Calculations on Ti substituting for Rh at the Σ3 (111)[1-10] symmetric tilt grain boundary in CsCl-type RhAl (substituting on the most compressed Rh site, one solute atom per 0.61 nm²) with r²SCAN (remark: not checked against measurements) yield a solute binding energy relative to a substitutional site in bulk RhAl, negative if bound of -0.86 eV.